Compound, Symmetry, Case, Method, Result
ZrZnBi2O6, R3, chromium atom occupying a zirconium lattice site, r2SCAN with HSE06 band edges, (4-/-) charge transition level above the VBM 3.87 eV; (4-/-) charge transition level below the CBM 0.39 eV
Tm3Li2Ge3, Cmcm, "(001) facet, Ge termination above Li", r2SCAN, isotropic surface stress f (tensile positive) 0.8 N/m